First-principles data

At the r²SCAN level, monoclinic Mg<sub>7</sub>PTe<sub>8</sub> (Cm) (large pair separation) shows an interaction energy of the pair (negative for attraction) of -0.079 eV. At the r²SCAN level, a (100)-oriented surface of tetragonal RuSi<sub>2</sub>Ti<sub>2</sub> (P4/mbm) (d<sub>slab</sub> = 9.2 Å) shows a work function of 4.3 eV. At the HSE level, a (100)-oriented surface of tetragonal Ag<sub>3</sub>GaPd<sub>4</sub> (I4/mmm) (d<sub>slab</sub> = 8.3 Å) shows a work function of 4.4 eV. At the HSE level, a (100)-oriented surface of monoclinic Be<sub>2</sub>HgS<sub>6</sub>Zn<sub>3</sub> (C2) (d<sub>slab</sub> = 5.6 Å) shows an ionization energy of 6.7 eV. At the HSE level, orthorhombic BiIn<sub>2</sub>Se (Fddd) shows a volume of 28 Å³/atom. According to HSE, a (0001)-oriented surface of rhombohedral Bi<sub>8</sub>Pd<sub>3</sub>Pt (R-3) (d<sub>slab</sub> = 7.8 Å) (remark: doubtful: it includes the strain energy of another functional's geometry) has a surface energy of 0.6 J/m2. At the GGA-PBEsol level, a (101)-oriented surface of tetragonal Ag<sub>2</sub>Au<sub>2</sub>La (I4/mmm) (d<sub>slab</sub> = 11.5 Å) shows a density of states within about 0.2 eV of the Fermi level of 0.471 states/eV per atom. At the r²SCAN level, Ge substituting for P (site 2 of 5) in In4Ga2P5As (Cm) (1 in 15) shows a substitution energy of 1.7 eV. According to r2SCAN+rVV10, monoclinic Br<sub>2</sub>CdO<sub>2</sub>Sn<sub>2</sub> (C2/m) has a lattice constant a of 12.57 Å, a lattice constant b of 3.726 Å, a lattice constant c of 8.279 Å, a density of 5.728 g/cm³, a mean distance to the nearest neighbour of 2.346 Å and a β of the conventional cell of 125.9 °. At the r2SCAN+rVV10 level, the neutral Mn vacancy in triclinic Br<sub>2</sub>Cl<sub>2</sub>Mn (P-1) (30-atom supercell) shows a net spin moment of the cell of 15 μB and a largest spin moment on one atom of 3.180 μB. According to r2SCAN0, K2NiF4-type Ca<sub>2</sub>O<sub>4</sub>Si (I4/mmm) has a calculated widest gap near the Fermi level of 7.261 eV and a calculated gap between filled and empty levels of 7.261 eV. According to HSE, a (100)-oriented surface of monoclinic CrNi<sub>3</sub>Pt (C2/m) (d<sub>slab</sub> = 6.3 Å) has a calculated band gap of 0.0 eV. At the r²SCAN level, a neutral Bi-on-La antisite (site 4 of 5) in MgLa14Bi (P4/mmm) (32-atom cell) shows a mean outward shift of the defect site's first shell of neighbours of -0.091 Å and a largest shift of a host atom of 0.136 Å. At the HSE level, a neutral Cd-on-Sc antisite in cubic CdO<sub>8</sub>Sc<sub>4</sub>Zn (F-43m) (28-atom supercell) shows a calculated widest gap near the Fermi level of 3.500 eV, a net spin moment of the cell of 1 μB and a largest spin moment on one atom of 0.170 μB. According to HSE, a (001)-oriented surface of orthorhombic Mo<sub>5</sub>NbW<sub>6</sub> (Immm) (d<sub>slab</sub> = 20.1 Å) has a calculated band gap of 0.0 eV. At the WC level, orthorhombic Ge<sub>6</sub>VZr<sub>2</sub> (C222) shows a density of states within about 0.4 eV of the Fermi level of 0.432 states/eV per atom. According to r²SCAN, a neutral Ag-on-Au antisite in tetragonal Ag<sub>2</sub>Au (I4/mmm) (supercell size: 27 atoms, chemical potential limit: Au-rich) has a formation energy of 0.2 eV. According to HSE, the neutral Ca vacancy in tetragonal CaGeN (P4/nmm) (24-atom supercell) has a density of states within about 0.4 eV of the Fermi level of 0.145 states/eV per atom. According to PET-OMat-S (machine-learned potential), a (110)-oriented surface of tetragonal Nb<sub>5</sub>Se<sub>4</sub> (I4/m) (d<sub>slab</sub> = 7.0 Å) has a surface energy of 0.5 J/m2. At the GGA-PBEsol level, the neutral Ti vacancy in tetragonal Nb<sub>4</sub>RhTi<sub>4</sub> (I4/mmm) (27-atom supercell, elemental reference states) shows a formation energy of 2.8 eV. According to HSE, Be2Zn3Se5 (R3m) has a calculated widest gap near the Fermi level of 2.963 eV and a calculated gap between filled and empty levels of 2.963 eV. At the r2SCAN+SOC level, a (100)-oriented surface of orthorhombic P<sub>2</sub>W (d<sub>slab</sub> = 7.9 Å) (remark: doubtful: it includes the strain energy of another functional's geometry) shows a surface energy of 2.6 J/m2. At the EAM (force field) level, a (110)-oriented surface of tetragonal CuPd<sub>2</sub>Ta (P4/mmm) (d<sub>slab</sub> = 8.0 Å) shows a surface energy of 1.6 J/m2. At the DFT-LDA level, a (110)-oriented surface of tetragonal AlCuPdZn (P4mm) (d<sub>slab</sub> = 10.7 Å) shows a density of states within about 0.2 eV of the Fermi level of 0.347 states/eV per atom. According to DFT-LDA, Mn2CoIrNi5 (Cm) has a net magnetic moment of 1.1 μB/atom. At the r²SCAN level, a neutral Ga-on-Cu antisite (4-fold site) in tetragonal Ca<sub>2</sub>Cu<sub>3</sub>Ga<sub>4</sub>Zn (P-4m2) (30-atom supercell) shows a density of states within about 0.4 eV of the Fermi level of 0.364 states/eV per atom. According to r²SCAN, monoclinic Co<sub>6</sub>FeGa<sub>3</sub> (P2<sub>1</sub>/m) has a shortest distance between two atoms of 2.422 Å. At the r²SCAN level, a neutral C vacancy in a sheet of CoC4N2H4Cl2 (26-atom cell, from the pure elements) (remark: doubtful) shows a formation energy of 2.4 eV. At the HSE level, the (001) surface of Ca2Ir2GaAl (C2/c) (8.3 Å film) shows a calculated band gap of 0.0 eV. According to r2SCAN+D3(BJ)-ATM+SOC, Sb on the P site in rhombohedral Al<sub>2</sub>As<sub>5</sub>Ga<sub>4</sub>P (R3) (on 1 of 4 sublattice sites) (remark: doubtful: it includes the strain energy of another functional's geometry) has a substitution energy of 0.8 eV. At the r2SCAN+D3(BJ)-ATM level, Sc on the Ru site in pyrite-type O<sub>2</sub>Ru (on 1 of 8 sublattice sites) shows a density of states within about 0.4 eV of the Fermi level of 0.543 states/eV per atom. At the WC level, P on the S site (site 5 of 5) in triclinic B<sub>2</sub>S<sub>5</sub>Sr<sub>2</sub> (P1) (on 1 of 20 sublattice sites) (remark: doubtful: it includes the strain energy of another functional's geometry) shows a substitution energy of 3.0 eV.